Computed values

| compound | space group | case | method | result | experiment |
|---|---|---|---|---|---|
| hexagonal WSi<sub>2</sub> | P6<sub>2</sub>22, hexagonal | biaxially strained by -2.4% in the (0001) plane | PBE | a 4.501 Å; cell parameter along the c axis 6.763 Å; density 10.07 g/cc; ⟨d<sub>NN</sub>⟩ 2.566 Å; shortest W nearest-neighbour distance 2.588 Å; longest W bond length in the first coordination shell 2.620 Å | unstrained WSi2 (CrSi2 type (C40), P6222): density 10.12 g/cm³ (X-ray density); unstrained WSi2 (CrSi2 type, hexagonal, P6222): a = 4.614, c = 6.414 Å (300 K) |
| ZnCdGe2O6 | R3 | at 10 GPa | LDA | volume 9.9 Å³ per atom | - |
| triclinic CrBr<sub>2</sub> | P-1, triclinic | biaxially strained by +1% in the (001) plane | PBE+D3(BJ) | net magnetization 0.00 μ_B/atom | - |
| Mn2AsBr | R3m | - | rev-vdW-DF2 | density of states within about 0.2 eV of the Fermi energy 0.523 states/eV per atom; average electron speed at the Fermi level 2.450 10⁵ m/s; maximum site-projected spin moment 3.187 μB | - |